Computed values

Task: estimate the optB88-vdW result for monoclinic Co₂Al₅ (#12).
Answer: computed band gap 0.0 eV

Q: What does GGA-PBE give for Si4GeC3 (P-43m)?
A: The lattice constant a is 4.685 Å.